First-principles data

formula & space group & theory & result \\
\hline
Mn2Cm3Sb3O14 & R-3m & r²SCAN+U & N_v at 300 K 4.3e+20 per cm³; separation of the two highest valence bands in the VBM spin channel 0.00 eV; energy separation between the spin-up and spin-down valence-band maxima 0.59 eV \\
Hf2Pd3Hg & P4mm & r²SCAN & ε_2^inter(0.5 eV) 42; ε_2^inter(0.75 eV) 14; ε_2^inter(1 eV) 14; ε_2^inter(1.25 eV) 16; ε_2^inter(1.5 eV) 13; ε_2^inter(2 eV) 13 \\
In3Cu2Ba & P6/mmm & r²SCAN & small-sphere absorption in water over the 400–700 nm range 20 μm²/μm³; small-sphere absorption in water over the 700–1350 nm range 3.6 μm²/μm³ \\
Cu2KRbF8 & I-4 & r²SCAN & per-atom electron population of the occupied F(2p) states 5.6; occupied F 2p band centre relative to the VBM -1.98 eV \\